| Formula | Symmetry | Case | Functional | Result |
|---|---|---|---|---|
| Mg3ZnO4 | Cmmm, orthorhombic | -3% biaxial strain in the (001) plane | PBEsol | distance from Mg to its farthest first-shell neighbor 2.102 angstrom; ε⊥ (normal to the (001) plane) 1.812 % |
| MgZn2O3 | Cm, monoclinic | +2.4% uniaxial strain along [100] | PBE | distance from Mg to its farthest first-shell neighbor 2.006 angstrom; ⟨ε⊥⟩ -0.795 % |